| formula | theory | remark | result |
|---|---|---|---|
| dissociation of adsorbed CH₃CH₂CH₃ into adsorbed CH₃CH₂CH₂ and H on Rh(111) | harmonic transition-state theory on rev-vdW-DF2 | this method missed its lab check on barriers | decadic logarithm of the forward rate coefficient in s⁻¹ at 200 °C 7.1; decadic logarithm of the forward rate coefficient in s⁻¹ at 300 °C 8.0; decadic logarithm of the forward rate coefficient in s⁻¹ at 400 °C 8.7; 300 °C reverse rate constant per site at unit coverages, log10(k/s⁻¹) 8.4; common logarithm of the reaction probability per molecule striking the surface from the gas at 300 °C -3.6 |
| surface step CHCHCHCCH* + O* → CHCCHCHC* + OH* on the (101̄1) face of ruthenium | harmonic transition-state theory on r²SCAN+rVV10//rev-vdW-DF2 | the same calculation in rev-vdW-DF2 missed its lab check on barriers | base-10 logarithm of the per-site forward rate constant in s⁻¹ at 200 °C and unit coverages 0.7; base-10 logarithm of the per-site forward rate constant in s⁻¹ at 300 °C and unit coverages 2.9; base-10 logarithm of the per-site forward rate constant in s⁻¹ at 400 °C and unit coverages 4.4; 300 °C reverse rate constant per site at unit coverages, log10(k/s⁻¹) 4.0 |
| the reaction CCCCHO* + O* → CCCCO* + OH* on Mo(110) | harmonic transition-state theory on RPBE//rev-vdW-DF2 | - | base-10 logarithm of the per-site forward rate constant in s⁻¹ at 200 °C and unit coverages -8.0; base-10 logarithm of the per-site forward rate constant in s⁻¹ at 300 °C and unit coverages -4.3; base-10 logarithm of the per-site forward rate constant in s⁻¹ at 400 °C and unit coverages -1.6; 300 °C reverse rate constant per site at unit coverages, log10(k/s⁻¹) 6.7 |